DFT results

amorphous InGaZnO4, H atom (neighbours In at 1.90 Å (which has 5 O), Zn at 1.96 Å (3 O), In at 1.98 Å (4 O); nearest O at 2.60 and 2.65 Å) at an O vacancy holding two H (charge 0; as two H on metals; the missing O was bonded to 3 In and 1 Zn; nearest metals In at 1.8 Å, Zn at 2.0 Å, In at 2.2 Å, In at 2.6 Å and Ga at 3.5 Å) by LAK on r2SCAN geometries (remark: such values missed their lab check, which had only other elements; a learned potential made the glass; includes a lasting rearrangement of the glass) => ²H QCC (C_Q) 0.055 MHz, asymmetry ηQ of the quadrupole coupling tensor 0.47